Calculated properties

Calculations on the gas-phase dissociation Ru(allyl)I(CO)2 → Ru(allyl)I(CO) + CO with PBE0-D3(BJ)//ωB97X-D3(BJ) (remark: not checked against measurements) yield a BDE(0 K) of 1.42 eV. With ωB97M-V//ωB97X-D3(BJ), we obtain for the gas-phase dissociation tBuCHO → (CH3)2CCHO + CH3 (parent molecule: 2,2-dimethylpropanal) (remark: not checked against measurements) a BDE(0 K) of 3.14 eV. With PBE0-D3(BJ)//ωB97X-D3(BJ), we obtain for the gas-phase dissociation MoMe(CO) → MoMe + CO (remark: not checked against measurements) a BDE(0 K) of 1.06 eV. Calculations on homolytic cleavage of the Pd–Cl bond in gaseous PdCl with PBE0-D3(BJ)//ωB97X-D3(BJ) (remark: not checked against measurements) yield a BDE(0 K) of 2.98 eV. Calculations on Co(CO)(NO)(N2) → Co(NO)(N2) + CO (gas phase) with PBE0-D3(BJ)//ωB97X-D3(BJ) (remark: not checked against measurements) yield a BDE(0 K) of 1.50 eV. Calculations on the gas-phase dissociation TiCl3(OMe) → TiCl3 + OCH3 with r2SCAN-D4//ωB97X-D3(BJ) (remark: not checked against measurements) yield a BDE(0 K) of 4.16 eV. Calculations on the splitting of a free CHF<sub>2</sub>OCH<sub>3</sub> molecule into neutral CHF<sub>2</sub>OCH<sub>2</sub> and H fragments (parent molecule: difluoromethyl methyl ether) with B2GP-PLYP-D3(BJ)//ωB97X-D3(BJ) (remark: not checked against measurements) yield a BDE(0 K) of 4.16 eV. With B2GP-PLYP-D3(BJ)//ωB97X-D3(BJ), we obtain for the gas-phase dissociation GaCl2(dmp) → GaCl2 + dmp (dmp: 3-dimethylaminopropyl) (remark: not checked against measurements) a BDE(0 K) of 4.26 eV. With CCSD(T)//ωB97X-D3(BJ), we obtain for the splitting of a free FeI(CO)<sub>2</sub> molecule into neutral Fe(CO)<sub>2</sub> and I fragments (remark: not checked against measurements; spin-contaminated) a BDE(0 K) of 2.80 eV. With B2GP-PLYP-D3(BJ)//ωB97X-D3(BJ), we obtain for the splitting of a free RuOBr<sub>3</sub> molecule into neutral RuBr<sub>3</sub> and O fragments (remark: not checked against measurements) a BDE(0 K) of 4.75 eV. Calculations on the gas-phase dissociation RhCp(CO)(PF3) → RhCp(CO) + PF3 with ωB97M-V//ωB97X-D3(BJ) (remark: not checked against measurements; a ground state's spin is unsure) yield a BDE(0 K) of 2.27 eV. With PBE0-D3(BJ)//ωB97X-D3(BJ), we obtain for the gas-phase dissociation PCl2(OEt) → PCl(OEt) + Cl (remark: not checked against measurements) a BDE(0 K) of 3.54 eV. With B2GP-PLYP-D3(BJ)//ωB97X-D3(BJ), we obtain for the gas-phase dissociation GaMe3(NCMe) → GaMe3 + MeCN (NCMe: acetonitrile) (remark: not checked against measurements) a BDE(0 K) of 0.48 eV. With r2SCAN-D4//ωB97X-D3(BJ), we obtain for the gas-phase dissociation Zn(OEt) → Zn + OEt (remark: not checked against measurements; a structure keeps a stray imaginary mode) a BDE(0 K) of 1.22 eV. Calculations on the gas-phase dissociation SiCl2(py) → SiCl2 + pyridine (py: pyridine) with r2SCAN-D4//ωB97X-D3(BJ) (remark: not checked against measurements) yield a BDE(0 K) of 1.08 eV. Calculations on the gas-phase dissociation Ga(EtCp) → Ga + EtCp with ωB97M-V//ωB97X-D3(BJ) (remark: not checked against measurements) yield a BDE(0 K) of 3.51 eV. Calculations on the splitting of a free GeH<sub>2</sub>(CF<sub>3</sub>) molecule into neutral GeH(CF<sub>3</sub>) and H fragments with r2SCAN-D4//ωB97X-D3(BJ) (remark: not checked against measurements) yield a BDE(0 K) of 2.47 eV. With PBE0-D3(BJ)//ωB97X-D3(BJ), we obtain for the gas-phase dissociation GeClBr → GeCl + Br (remark: not checked against measurements) a BDE(0 K) of 3.50 eV. Calculations on the gas-phase dissociation In(vinyl)2 → In(vinyl) + C2H3 with B2GP-PLYP-D3(BJ)//ωB97X-D3(BJ) (remark: not checked against measurements) yield a BDE(0 K) of 1.36 eV. With r2SCAN-D4//ωB97X-D3(BJ), we obtain for the splitting of a free MoClI molecule into neutral MoI and Cl fragments (remark: not checked against measurements) a BDE(0 K) of 3.90 eV. With PBE0-D3(BJ)//ωB97X-D3(BJ), we obtain for the gas-phase dissociation Ta(NMe2)2 → Ta(NMe2) + NMe2 (remark: not checked against measurements) a BDE(0 K) of 3.83 eV. Calculations on the gas-phase dissociation WO2(OEt)2 → WO2(OEt) + OEt with ωB97M-V//ωB97X-D3(BJ) (remark: not checked against measurements; a structure keeps a stray imaginary mode) yield a BDE(0 K) of 4.52 eV. Calculations on the gas-phase dissociation Si(SiMe3)Cl2 → SiCl2 + SiMe3 with PBE0-D3(BJ)//ωB97X-D3(BJ) (remark: not checked against measurements) yield a BDE(0 K) of 1.94 eV. With PBE0-D3(BJ)//ωB97X-D3(BJ), we obtain for the gas-phase dissociation Ni(acac) → Ni + acac (acac: acetylacetonato) (remark: not checked against measurements) a BDE(0 K) of 3.90 eV. Calculations on the gas-phase dissociation Me2C=CH2 → CH3CCH2 + CH3 (parent molecule: isobutene) with ωB97M-V//ωB97X-D3(BJ) (remark: not checked against measurements) yield a BDE(0 K) of 4.23 eV. Calculations on cleavage of the GeF<sub>2</sub>(NH<sub>2</sub>)–NH<sub>2</sub> bond in gas-phase GeF<sub>2</sub>(NH<sub>2</sub>)<sub>2</sub> with B2GP-PLYP-D3(BJ)//ωB97X-D3(BJ) (remark: not checked against measurements) yield a BDE(0 K) of 3.82 eV. Calculations on the gas-phase dissociation GaMe(OMe) → Ga(OMe) + CH3 with ωB97M-V//ωB97X-D3(BJ) (remark: not checked against measurements) yield a BDE(0 K) of 0.85 eV. Calculations on the gas-phase dissociation CuCp(C2H4) → Cu(C2H4) + Cp with PBE0-D3(BJ)//ωB97X-D3(BJ) (remark: not checked against measurements) yield a BDE(0 K) of 3.73 eV. Calculations on the splitting of a free SeBr<sub>2</sub> molecule into neutral SeBr and Br fragments with r2SCAN-D4//ωB97X-D3(BJ) (remark: not checked against measurements) yield a BDE(0 K) of 2.06 eV. With B2GP-PLYP-D3(BJ)//ωB97X-D3(BJ), we obtain for the gas-phase dissociation SiMe3(NH2) → SiMe3 + NH2 (remark: not checked against measurements) a BDE(0 K) of 4.58 eV. With r2SCAN-D4//ωB97X-D3(BJ), we obtain for the gas-phase dissociation SiH2F(NsBu2) → SiHF(NsBu2) + H (remark: not checked against measurements) a BDE(0 K) of 3.81 eV. With CCSD(T)//ωB97X-D3(BJ), we obtain for the gas-phase dissociation NEt2 → CH3CHNCH2CH3 + H (parent molecule: diethylaminyl radical) (remark: not checked against measurements) a BDE(0 K) of 1.22 eV.